Calculated properties

We ran r2SCAN on HSE06 geometries on Hg$_{Ga}$ in gallium nitride (charge 0, spin 1/2, about Cs symmetry, nucleus: N with 3 Ga at 1.94 to 1.95 Å and 1 Hg at 2.32 Å, with the most spin) and found that its quadrupole coupling eQVzz/h of ¹⁴N is 3.23 MHz and its net spin on the atom (in its Voronoi cell) is 0.473 electrons. When the B$_{Al}$-B$_{Al}$ associate in aluminum nitride (charge -1, spin 1/2, about C1 symmetry, nucleus: N with 1 B at 1.58 Å and 3 Al at 1.91 to 1.92 Å, 1.58 Å from the atom with the most spin) is calculated with r2SCAN on HSE06 geometries (remark: this charge is never the stable one), the quadrupole coupling eQVzz/h of ¹⁴N is 1.43 MHz and the net spin on the atom (in its Voronoi cell) is 0.045 electrons. When the Si$_{B}$-Si$_{B}$ associate in cubic boron nitride (charge +1, spin 1/2, about C2v symmetry, nucleus: N with 4 B at 1.53 to 1.57 Å, 3.92 Å from the atom with the most spin, mean of 2 alike) is calculated with r2SCAN on HSE06 geometries, the quadrupole coupling eQVzz/h of ¹⁴N is -0.27 MHz and the net spin on the atom (in its Voronoi cell) is 0.006 electrons.